Computed values

Rb2ZnGe (Cmcm, no. 63), neutral Zn on the Ge site, 32-atom cell by r2SCAN+D3(BJ) → total magnetic moment per cell 1.997 μB, maximum local spin moment 0.147 μB
CuPN2 (I-42d, no. 122), Pt dopant on a P site, 6.25% Pt by r²SCAN → total magnetic moment per cell 1 μB, maximum local spin moment 0.267 μB
BaWN3 (P1, no. 1), C dopant on a N site (site 5 of 6), 1 in 18 by r²SCAN → total magnetic moment per cell 1 μB, maximum local spin moment 0.166 μB
Li2InGaSe4 (I-4, no. 82), Pb dopant on a Ga site, 1 in 5 by LDA (remark: doubtful: the moment doesn't fit the electron count, so bands are partly filled on this k-mesh) → total magnetic moment per cell 0.896 μB, maximum local spin moment 0.101 μB
CaMg2Al2N4 (Cm, no. 8), neutral Mg vacancy (3-fold site), 27-atom cell by r²SCAN → total magnetic moment per cell 2 μB, maximum local spin moment 0.478 μB
TiI2O7 (Cmc21, no. 36), neutral I self-interstitial, 40-atom cell by PBEsol (remark: doubtful) → total magnetic moment per cell 0.324 μB, maximum local spin moment 0.057 μB
CsRb4F5 (C2/m, no. 12), neutral F vacancy (next to 1 Cs and 5 Rb), 30-atom cell by AK13 → total magnetic moment per cell 0.999 μB, maximum local spin moment 0.012 μB
SbVO4 (I41md, no. 109), neutral vanadium vacancy, 24-atom cell by AK13 → total magnetic moment per cell 3 μB, maximum local spin moment 1.173 μB
Ga2Te5 (digallium pentatelluride) (I4/m, no. 87), Pb dopant on a Ga site, 1 in 16 by r²SCAN → total magnetic moment per cell 1 μB, maximum local spin moment 0.117 μB
Ga5Al2P4Sb3 (Cm, no. 8), Ge dopant on a Sb site (site 2 of 3), 1 in 9 by HSE06 (remark: doubtful) → total magnetic moment per cell 0.000 μB, maximum local spin moment 0.000 μB
KCuHfS3 (Cmcm, no. 63), neutral Cu vacancy, 36-atom cell by HSE06 (remark: doubtful) → total magnetic moment per cell 0.500 μB, maximum local spin moment 0.054 μB
RbLi2BiCl6 (R-3, no. 148), Pb dopant on a Bi site, 1 in 4 by r2SCAN+rVV10 → total magnetic moment per cell 1 μB, maximum local spin moment 0.196 μB
MgCd5S6 (R3, no. 146), Cu dopant on a Cd site (site 3 of 3), 1 in 20 by PBEsol+D3(BJ) → total magnetic moment per cell 1 μB, maximum local spin moment 0.333 μB
SnClI (Pnma, no. 62), Se dopant on a Cl site, 1 in 8 by r2SCAN+rVV10 → total magnetic moment per cell 0.998 μB, maximum local spin moment 0.213 μB
stannite silver zinc tin sulfide, Ta dopant on a Sn site, 1 in 4 by r²SCAN (remark: doubtful: the moment doesn't fit the electron count, so bands are partly filled on this k-mesh) → total magnetic moment per cell 0.779 μB, maximum local spin moment 0.497 μB
Nb5CrCN5 (Pm, no. 6), Hf dopant on a Nb site (site 2 of 5), 1 in 10 by PBEsol (remark: not the ground state; doubtful) → total magnetic moment per cell 5.307 μB